Simulation summary

1. Cu4HoBa2O8 (Cmmm): r2SCAN worst-axis resistivity scaling figure of merit ρ_0 × λ 702 ×10⁻¹⁶ Ω m²
2. Zn5PtY2 (Cmcm): r2SCAN worst-axis resistivity scaling figure of merit ρ_0 × λ 35.9 ×10⁻¹⁶ Ω m²
3. AlFe4Ti5 (P4/mmm): r2SCAN worst-axis resistivity scaling figure of merit ρ_0 × λ 30.6 ×10⁻¹⁶ Ω m², current spin polarization 72 %
4. Y5SrSe6 (C2/m): r2SCAN+rVV10 worst-axis resistivity scaling figure of merit ρ_0 × λ 20.2 ×10⁻¹⁶ Ω m²
5. Zn4Mg5Ba2 (C2/m): r2SCAN worst-axis resistivity scaling figure of merit ρ_0 × λ 30.1 ×10⁻¹⁶ Ω m²
6. GaCr2C (P63/mmc): r2SCAN worst-axis resistivity scaling figure of merit ρ_0 × λ 56.6 ×10⁻¹⁶ Ω m²
7. In3Zr4Hf2N3 (C2/c): r2SCAN worst-axis resistivity scaling figure of merit ρ_0 × λ 20.7 ×10⁻¹⁶ Ω m²
8. NbMn3B2 (P6/mmm): r2SCAN worst-axis resistivity scaling figure of merit ρ_0 × λ 15.2 ×10⁻¹⁶ Ω m², current spin polarization 30 %
9. BiPd2Cs (Pmmn): r2SCAN+rVV10 worst-axis resistivity scaling figure of merit ρ_0 × λ 287 ×10⁻¹⁶ Ω m²
10. Ga3ZnPd4Y2 (P-4m2): r2SCAN worst-axis resistivity scaling figure of merit ρ_0 × λ 22.0 ×10⁻¹⁶ Ω m²
11. Cu2SrGe2 (P4/nmm): r2SCAN worst-axis resistivity scaling figure of merit ρ_0 × λ 19.8 ×10⁻¹⁶ Ω m²
12. Pd4La4Sr (I4/m): r2SCAN worst-axis resistivity scaling figure of merit ρ_0 × λ 34.9 ×10⁻¹⁶ Ω m²
13. Mg2Ir2Si3 (C2/m): r2SCAN worst-axis resistivity scaling figure of merit ρ_0 × λ 27.4 ×10⁻¹⁶ Ω m²
14. InPt4Sc5 (P4/mmm): r2SCAN worst-axis resistivity scaling figure of merit ρ_0 × λ 15.3 ×10⁻¹⁶ Ω m²
15. Au3PtPd6 (Pbam): r2SCAN worst-axis resistivity scaling figure of merit ρ_0 × λ 16.7 ×10⁻¹⁶ Ω m², current spin polarization 19 %
16. ZnPdZrHf (P4mm): r2SCAN worst-axis resistivity scaling figure of merit ρ_0 × λ 19.1 ×10⁻¹⁶ Ω m²
17. BaMg4AuZn2 (R-3m): r2SCAN worst-axis resistivity scaling figure of merit ρ_0 × λ 44.0 ×10⁻¹⁶ Ω m²
18. ZnPdZrSc (P4mm): r2SCAN worst-axis resistivity scaling figure of merit ρ_0 × λ 21.8 ×10⁻¹⁶ Ω m²
19. MgZnGa (Amm2): r2SCAN worst-axis resistivity scaling figure of merit ρ_0 × λ 12.4 ×10⁻¹⁶ Ω m²
20. La6Ge2PN (P21/c): r2SCAN+rVV10 worst-axis resistivity scaling figure of merit ρ_0 × λ 107 ×10⁻¹⁶ Ω m², current spin polarization 74 %
21. Ga7Ti3 (C2/m): r2SCAN worst-axis resistivity scaling figure of merit ρ_0 × λ 18.6 ×10⁻¹⁶ Ω m²
22. Rh2LaBa3O9 (P-3m1): r2SCAN worst-axis resistivity scaling figure of merit ρ_0 × λ 71.9 ×10⁻¹⁶ Ω m², current spin polarization -100 %
23. CaMg2Ga (P4/nmm): r2SCAN worst-axis resistivity scaling figure of merit ρ_0 × λ 114 ×10⁻¹⁶ Ω m²
24. LaPtZn2 (Cmcm): r2SCAN worst-axis resistivity scaling figure of merit ρ_0 × λ 27.1 ×10⁻¹⁶ Ω m²
25. Ti5VC6 (C2/m): r2SCAN worst-axis resistivity scaling figure of merit ρ_0 × λ 16.3 ×10⁻¹⁶ Ω m²
26. GaFe14Ge (Cmmm): r2SCAN worst-axis resistivity scaling figure of merit ρ_0 × λ 13.6 ×10⁻¹⁶ Ω m², current spin polarization 59 %
27. AgRh2B (R-3m): r2SCAN worst-axis resistivity scaling figure of merit ρ_0 × λ 13.0 ×10⁻¹⁶ Ω m²
28. MoNb2Sb (Ama2): r2SCAN worst-axis resistivity scaling figure of merit ρ_0 × λ 15.7 ×10⁻¹⁶ Ω m²
29. InPt3Pd3 (P63/m): r2SCAN worst-axis resistivity scaling figure of merit ρ_0 × λ 13.8 ×10⁻¹⁶ Ω m², current spin polarization 31 %
30. RhYGe (P-62m): r2SCAN worst-axis resistivity scaling figure of merit ρ_0 × λ 142 ×10⁻¹⁶ Ω m²
31. Zn2Cu8Mg (Immm): r2SCAN worst-axis resistivity scaling figure of merit ρ_0 × λ 10.2 ×10⁻¹⁶ Ω m²
32. In2RhLa8 (C2/m): r2SCAN worst-axis resistivity scaling figure of merit ρ_0 × λ 35.8 ×10⁻¹⁶ Ω m²